r²SCAN run on Pd10MgZn (C2/m) finished: mean Mg-site bond distance (CN = 12) = 2.771 Å